PBEsol predicts that silver atoms randomly occupying copper lattice sites in cubic copper (Fm-3m) (5.8 defects per 100 lattice sites) has a shortest distance from Ag to the nearest Ag of 2.63 Å, a shortest distance from Ag to the nearest Cu of 2.52 Å and a shortest distance from Cu to the nearest Cu of 2.43 Å.